DFT results

- tetragonal Ir5Ge7 (space group I4mm, no. 107): r2SCAN volume 16.5 Å³/atom
- FeBON (space group P4/nmm): r2SCAN volume 8.3 Å³/atom
- monoclinic Ba7Au4Zn (space group Cm, no. 8): r2SCAN volume 41.4 Å³/atom
- La5SeS4 (space group Immm): r²SCAN+rVV10 volume 25.8 Å³/atom
- orthorhombic La3As2P (space group Immm, no. 71): r²SCAN+rVV10 volume 28.9 Å³/atom
- ZrTi4Mn5 (space group P4/mmm): r2SCAN volume 15.2 Å³/atom
- monoclinic Ti2V4Ga3N3 (space group C2/c, no. 15): r2SCAN volume 12.1 Å³/atom
- tetragonal FeNi2Au (space group I4/mmm, no. 139): r2SCAN volume 12.7 Å³/atom